Simulation summary

1. one N atom on free-standing monolayer h-BN, 21.8° tilt grain boundary (pentagons and heptagons, B–B bonds), the relaxed defect's two sides differ, and one is called the upper, at the transition state for passing through: r²SCAN+rVV10 (remark: bonds of the sheet break open; changing places with one of the sheet's atoms may be far easier) harmonic wavenumber of the guest with the sheet held still (highest mode) 1354 cm-1, harmonic wavenumber of the guest with the sheet held still (2nd highest mode) 740 cm-1, harmonic wavenumber of the guest with the sheet held still (3rd highest mode, negative if imaginary) -193 cm-1
2. single Br atom on free-standing monolayer h-BN with a four-atom hole (one N and its three neighbours) whose 6 edge atoms are each terminated by one H, where it lands: r²SCAN+rVV10 (remark: within the noise) harmonic wavenumber of the guest with the sheet held still (highest mode) 90 cm-1, harmonic wavenumber of the guest with the sheet held still (2nd highest mode) 44 cm-1, harmonic wavenumber of the guest with the sheet held still (3rd highest mode) 23 cm-1
3. lone NH3 molecule on free-standing monolayer h-BN with a 13-atom three-ring hole centred on one B, each of its 9 rim atoms carrying one H, at the transition state for passing through: r²SCAN+rVV10 harmonic wavenumber of the guest with the sheet held still (highest mode) 3565 cm-1, harmonic wavenumber of the guest with the sheet held still (2nd highest mode) 3562 cm-1, harmonic wavenumber of the guest with the sheet held still (3rd highest mode) 3439 cm-1, harmonic wavenumber of the guest with the sheet held still (4th highest mode) 1654 cm-1, harmonic wavenumber of the guest with the sheet held still (5th highest mode) 1649 cm-1, harmonic wavenumber of the guest with the sheet held still (6th highest mode) 1042 cm-1
4. single Se atom on free-standing monolayer h-BN with a four-atom hole (one N and its three neighbours) whose 6 edge atoms are each terminated by one H, at the transition state for passing through: r²SCAN+rVV10 harmonic wavenumber of the guest with the sheet held still (highest mode) 232 cm-1, harmonic wavenumber of the guest with the sheet held still (2nd highest mode) 179 cm-1